Within HSE06, Li2SrSiTe4 in I222 is found to have an E_form of -0.99 eV atom⁻¹.
Within PBEsol, Be6S5O in P31m (remark: without LO-TO splitting) is found to have a highest Γ-point phonon frequency of 678 cm^-1.
SnGeSi4 in Cm was studied in PBEsol (remark: doubtful: the gap is so narrow that the bands may be inverted), where its electron effective mass equals 0.26 m_e.
Within mTASK, SiSH2 in Cm is found to have a calculated minimum direct energy gap of 3.525 eV.
Within PBEsol, GaBr2I in P63/mmc (-1.5% biaxial strain in the (11-20) plane, other dimensions held) (remark: doubtful) is found to have a static k value of 13.7.
LuRb3Cl6 in R-3 was studied in MS1, where its calculated E_gap equals 5.91 eV.
Ba3CaTe4 in P4/mmm was studied in PET-OMAD-S+D3(BJ) (machine-learned potential), where its bulk modulus B0 equals 37 GPa.
Within PBEsol, HgGePAs in I212121 is found to have a V/N of 23.6 A^3/atom.